First-principles data

formula & system & method & remark & result \\
\hline
non-crystalline In–Ga–Zn oxide with [In]:[Ga]:[Zn] = 2:1:1 & In atom (with a share of the trapped electrons; neighbours O at 2.10, 2.15, 2.15 and 2.18 Å; nearest metal In at 2.91 Å; 1.9 Å from the defect) at an O vacancy (charge 0; the missing O was bonded to 4 In; nearest metals In at 1.9 Å, In at 2.2 Å, In at 2.6 Å, In at 2.7 Å and Zn at 3.2 Å) & LAK on r2SCAN geometries & such values missed their lab check, which had only other elements; a learned potential made the glass & ¹¹⁵In NMR quadrupolar coupling parameter C_Q -204 MHz; asymmetry parameter of the nuclear quadrupole interaction 0.29 \\
gaseous c-C4H2F6 & name: 1,1,2,2,3,3-hexafluorocyclobutane & r2SCAN-D4//ωB97X-D3(BJ) & not checked against measurements & AIE (cation rearranges) 10.27 eV \\
gaseous WCl5(NH2) & name: amidopentachlorotungsten & ωB97X-D3(BJ) & - & distance from the W centre to the nearest ligand Cl atom 2.277 angstrom; maximum W–Cl distance (central atom to ligand) 2.305 angstrom; W–N distance 1.935 angstrom; smallest chlorine–tungsten–chlorine angle 85 deg; maximum bond angle θ(Cl-W-Cl) 169 deg; smallest Cl–W–N valence angle 83 deg \\
the gas-phase dissociation FeCl2(CO)4 → FeCl2(CO)3 + CO & - & ωB97M-V//ωB97X-D3(BJ) & not checked against measurements; a ground state's spin is unsure & bond dissociation energy D_0 0.47 eV \\
polar orthorhombic (Pca21) HfO2 with Al on 3.12% of the cation sites and Nb on 3.12% of the cation sites & stress-free, one quasi-random Hf30AlNbO64 cell, lowest unconstrained path found for polarization reversal in 32 formula units & r²SCAN & not checked against measurements & energy barrier for polarization reversal 56.1 meV per formula unit \\
Si(100)-(2×1), with one H on each dimer atom & etch step (*Si)2(*SiH)SiCl + H2O(g) → (*Si)2SiCl(OH) + *SiH2 (H2O breaking the Si-Si dimer bond), 1.18 nm² cell & r2SCAN+rVV10 & - & Si–O distance of the newly created bond at the product geometry 1.65 angstrom; Si–H distance of the newly created bond at the product geometry 1.48 angstrom \\
bare NiAl(110) surface & C atom (in C6H18N3Si; bonded to 3 H and N; one of 6 alike) of reacted SiH(NMe2)3 (split into C6H18N3Si (on Al and Ni) and H (on Ni)), adsorbed at a surface density of 1.08 × 10¹⁴ per cm² & r2SCAN+rVV10 & other products may be lower & bonded C–H distance 1.09 angstrom; bonded C–N distance 1.48 angstrom; vertical distance above the highest heavy atom of the adsorbate-free surface 3.0 angstrom \\
cubic BN & Al at an interstitial site (Al$_{i}$) & r2SCAN with HSE06 band edges & a lower state may be missing; the guest may have taken a host atom's site; an unsure finite-size correction; the host's gap may be too narrow & (+3/+1) CTL above the VBM 2.08 eV; (+3/+1) CTL below the CBM 3.71 eV \\